Simulation summary

Q: What does HSE06 on r²SCAN+rVV10 geometries give for perovskite LaScO3 ((001) film at -2% biaxial strain, space group P21/m) (remark: not checked against measurements)?
A: The computed energy band gap is 5.87 eV.